wurtzite AlN with O on 6.25% of the anion sites and compensating vacancies on 2.08% of the cation sites, (0001) film at -2% biaxial strain, Al47N45O3 cell by r2SCAN+rVV10 (remark: this method missed its lab check) => thickness-extensional coupling factor squared, k_t² 3.8 %
gas-phase ligand exchange WH2Cp2 + Al(CH3)2Cl → WHCp2Cl + AlH(CH3)2 by ωB97X-D3(BJ) => W–H interatomic distance for the bond that reacts in the first reactant 1.70 angstrom, W–H Mayer bond order in the first reactant (reacting bond) 0.90, W partial charge in the first reactant (Hirshfeld scheme) 0.17 e, length of the aluminum–chlorine bond that reacts in the second reactant 2.11 angstrom, MBO of the reacting Al–Cl bond in reactant 2 1.14, aluminum partial charge in reactant 2 (Hirshfeld scheme) 0.58 e
SiCl₂F* → SiClF* + Cl* on C49 TiSi₂(021) (Si-terminated, a < c < b setting) by RPBE//rev-vdW-DF2 (remark: not checked against measurements) => reaction energy E_rxn, non-interacting separate adsorbates -0.40 eV
gas-phase reaction SiCl(CH3)3 + Si(OH)(OSiH3)3 → Si(OH)(CH3)3 + SiCl(OSiH3)3, second reactant: a molecular model of a lone silanol; surface modeled: silica by PW6B95-D3(BJ)//ωB97X-D3(BJ) (remark: not checked against measurements) => heat of reaction ΔH at 298 K 23.4 kJ mol⁻¹
breaking of the Si–O bond in the SiO₂ model compound Si(OH)₃-OSi(OH)₃ by the HO₂⁻ ion (its O–O bond remaining unbroken) under aqueous conditions, microsolvated by 3 extra waters, 1 mol/L etchant, associative route by B3LYP-D4/C-PCM (remark: this method missed its lab check) => G(top) − G(bottom) at 25 °C for the two points that set the ωB97M-V barrier 72.8 kJ mol⁻¹
gas-phase dissociation Ru(allyl)I(CO)2⁺ → RuI(CO)2 + allyl⁺ by ωB97M-V//ωB97X-D3(BJ) (remark: not checked against measurements) => 0 K dissociation energy 2.62 eV
one F atom replacing one O atom in amorphous In-Ga-Zn oxide (In:Ga:Zn atomic ratio 4:2:3), in place of an O atom that had three In nearest neighbors at 2.05, 2.10 and 2.11 Å by DFT (r2SCAN) (remark: a learned potential made the glass; not checked against measurements; one site in one model; in a larger cell the conduction band may take its electrons) => (+1/−1) CTL below the CBM -0.88 eV
W (110), bare, tricarbonyl(trimethylenemethane)ruthenium adsorbed on a full inhibitor layer of trimethoxy(propyl)silane (bound by Si(nPr)(OMe)3 → SiC5H13O2* + CH2O* + ½ H2; 2.0 per nm²), lateral cell area 1.48 nm², under 10 Pa of gas by transition-state theory on rev-vdW-DF2//r2SCAN+rVV10 (remark: not checked against measurements; with estimated vibrations) => log10 of the equilibrium fractional coverage of the molecular (non-dissociated) precursor state at 250 °C, ignoring its reactions -8.9